Q: What does DFT-r2SCAN give for the (111) surface of HfZrO4 (space group P-1) (ending in O over O and O)?
A: The change in distance of the outermost O atoms from the slab midplane on relaxation is 0.00 Å.

Q: What does DFT-HSE06 give for an Al–B defect pair (Al_Mg–B_Mg) in B1 MgO (remark: Al_Mg–B_Mg(-1) has rearranged away from the named sites; Al_Mg–B_Mg can rearrange into a lower defect; some electrons of B_Mg(-2) may be the host's own)?
A: The binding energy of the complex (Al_Mg (q = +1) + B_Mg (q = -2) ⇌ (Al_Mg-B_Mg) (q = -1), isolated defects minus complex) is 1.47 eV.

Task: estimate the r2SCAN+rVV10 result for triclinic Cu2RhCl6 (space group P-1, triclinic).
Answer: calculated band gap in the semiconducting spin channel 1.80 eV

Task: estimate the r2SCAN with HSE06 band edges result for Zr incorporated on the In sublattice (Zr_In) in monoclinic CaInF5 (space group C2/c, monoclinic) (growth conditions giving the lowest defect formation energy) (remark: further charges may be stable).
Answer: defect formation energy with EF halfway between the VBM and CBM -1.00 eV

Task: estimate the r2SCAN+U result for the (001) surface of tetragonal Ba3Fe2O6 (space group I4/mmm, tetragonal) (outermost layer O, subsurface Ba).
Answer: change in distance of the outermost O atoms from the slab midplane on relaxation -0.02 Å

Q: What does DD-RSH-CAM give for N on the O site (N_O) in triclinic Hf2ON2 (space group P1, triclinic) (Wyckoff position 1a (0.24, 0.78, 0.74)) (remark: further charges may be stable)?
A: The (0/-) acceptor level above the valence band is 0.62 eV and the (0/-) acceptor level below the conduction band is 2.92 eV.

Task: estimate the DFT-HSE06 result for the (010) surface of monoclinic MnSO3·3H2O (space group P2_1/c, monoclinic) (outermost layer O (out of O2H), subsurface H, H, OH (out of O2H) and S, from the bulk band edges).
Answer: EA 0.63 eV

Task: estimate the r2SCAN with HSE06 band edges result for a Na vacancy defect (v_Na) in rhombohedral NaBS2 (space group R-3c, rhombohedral) (remark: further charges may be stable).
Answer: no-phonon line energy for electron trapping by the defect in charge state 0 2.80 eV, Franck-Condon shift dFC for capture of an electron by a center of charge 0 0.60 eV, average phonon energy for electron capture in charge state 0 52 meV, classical ΔEb for nonradiative electron capture at charge 0 2.04 eV, luminescence band maximum for radiative capture of an electron by the defect with charge 0 2.20 eV and 300 K emission peak width (FWHM) for capture of a CBM electron by the 0 charge state 0.47 eV